DFT results

an optimally tuned hybrid (PBE-based, with a spin-orbit correction) run on monoclinic Rb3Y2(AsO4)3 (C2/c) finished: theoretical E_g,dir − E_g,fund (OT hybrid functional) = 0.05 eV
r2SCAN meta-GGA run on monoclinic MnPd2Au2 (C2/m) finished: net magnetization = 0.00 μB per atom
r²SCAN+rVV10 run on GaGe2Bi (I-42d), (001) surface finished: surface energy σ = 0.74 J/m²
r2SCAN meta-GGA run on BaCdO2 (I-42d) finished: density = 6.37 g cm⁻³, energy relative to competing phases = 99 meV atom⁻¹, cohesion energy = 4.15 eV atom⁻¹
r2SCAN meta-GGA run on orthorhombic ZrFeSn2 (Pmma) finished: V/N = 20.3 Å^3/atom
r²SCAN+rVV10 run on rhombohedral NiCu4P2 (R-3m) finished: density = 7.17 g cm⁻³, energy relative to competing phases = 76 meV atom⁻¹, cohesion energy = 4.19 eV atom⁻¹, DOS at E_F = 0.35 per eV per atom
r2SCAN meta-GGA run on orthorhombic Sr2Cu3Co2N3 (Amm2) (remark: the magnetic order is undecided) finished: net magnetization = 0.21 μB per atom
r2SCAN meta-GGA run on tetragonal FeIrPt2 (I4/mmm) finished: bulk elastic modulus = 257 GPa
HSE06 hybrid DFT run on trigonal LiBe4N3 (P3m1) finished: theoretical lowest direct bandgap = 5.34 eV
r2SCAN meta-GGA run on hexagonal CoNi6Ga (P-6m2) finished: max. atomic moment = 2.06 Bohr magnetons, spontaneous magnetization = 0.69 T, absolute DOS spin polarization at E_F = 61 %, energy of the lowest non-ferromagnetic order relative to the ferromagnetic state = 10 meV per magnetic atom
r2SCAN meta-GGA run on LiAlH4 (P2/c), (10-1) surface finished: surface energy σ = 0.38 J/m²
r2SCAN meta-GGA run on Hf2Mn4Zn3C3 (C2/m) finished: net magnetization = 0.00 μB per atom
r²SCAN+U run on FeV(BO3)2 (P2/c) finished: net magnetization = 0.00 μB per atom
r²SCAN+rVV10 run on trigonal Cd3SeS2 (P-3m1), (01-11) facet finished: surface energy σ = 0.60 J/m²
r2SCAN meta-GGA run on orthorhombic CaAl2HfO6 (Pbca) finished: density = 4.94 g cm⁻³, energy relative to competing phases = 18 meV atom⁻¹, cohesion energy = 6.74 eV atom⁻¹
r²SCAN+U run on monoclinic Zn2MnO3 (Cm), (100) facet finished: surface energy σ = 1.06 J/m²
r²SCAN+U run on monoclinic GaTiO3 (C2) finished: net magnetization = 0.00 μB per atom
r2SCAN meta-GGA run on tetragonal Na2Zn2O3 (P41212), (001) facet finished: surface energy σ = 0.85 J/m²
r²SCAN+U run on Co2F7 (C2/c) finished: ΔH_f = -1.84 eV atom⁻¹
r2SCAN meta-GGA run on orthorhombic Ca2Cu5N3 (Pmm2) finished: density = 4.94 g cm⁻³, energy relative to competing phases = 47 meV atom⁻¹, cohesion energy = 4.15 eV atom⁻¹, DOS at E_F = 0.12 per eV per atom
r²SCAN+rVV10 run on tetragonal BaMgAsF (P4/nmm), temperature: 1450, phases: crystal finished: volume of the crystal at 1450 K from ab initio molecular dynamics = 24.83 Å^3/atom
r2SCAN meta-GGA run on monoclinic CaBi2TeSe3 (P2/m) finished: ΔH_f = -0.92 eV atom⁻¹
r²SCAN+rVV10 run on MoSbS4 (P1) finished: V/N = 24.1 Å^3/atom
r²SCAN+rVV10 run on LaYNi2Te5 (P2/m) finished: ΔH_f = -0.85 eV atom⁻¹
r2SCAN meta-GGA run on monoclinic BaAu3GaS4 (Pc) finished: ΔH_f = -0.87 eV atom⁻¹
r2SCAN meta-GGA run on orthorhombic MnCoP (Pnma) finished: bulk elastic modulus = 172 GPa
r2SCAN meta-GGA run on tetragonal TiNb3Fe4Al16 (P4/mmm) finished: V/N = 14.7 Å^3/atom
r²SCAN+U+rVV10 run on VMoF8 (P-1) finished: V/N = 13.8 Å^3/atom
r2SCAN meta-GGA run on TaRh (P4/mmm) finished: G-modulus = 88 GPa, modulus of elasticity in tension = 238 GPa
HSE06 hybrid DFT run on tetragonal ordered In0.375Al0.625As (P-4) finished: theoretical lowest direct bandgap = 1.87 eV, density = 4.51 g cm⁻³, energy relative to competing phases = 7 meV atom⁻¹
r²SCAN+rVV10 run on TlBiTe2 (R-3m) finished: density = 8.00 g cm⁻³, energy relative to competing phases = -36 meV atom⁻¹, cohesion energy = 2.82 eV atom⁻¹; vs measured: density 8.06 g/cm³ (rhombohedral, experimental density)
r2SCAN meta-GGA run on hexagonal FeB2 (P63/mmc) finished: ΔH_f = -0.11 eV atom⁻¹